{"formula": "SrBaOTe", "sg": "Pma2, #28", "case": "2 + 2 superlattice", "xc": "DFT-HSE06", "mean Sr NN distance [Å]": 2.435}